First-principles data

interstitial H in the near-interface region of the Al2O3/In0.5Ga0.5As(110) system, 8.0 Å into the In0.5Ga0.5As from interface 2, the lower (110) face of In0.5Ga0.5As against Al2O3, bonded to 1 As at charge +1, bonded to 1 Ga at charge -1
functional: HSE06
remark: one site in one model; a metastable level; its depth differs with its charge; this method missed its lab check
trap energy ET − EV for the 0/-1 transition, with respect to the In0.5Ga0.5As valence band: 0.25 eV
EC − Et (0/-1, In0.5Ga0.5As): 0.27 eV
(0/-1) charge transition level above the VBM of amorphous Al2O3: 3.61 eV
Ec − E(0/-1), amorphous Al2O3: 1.83 eV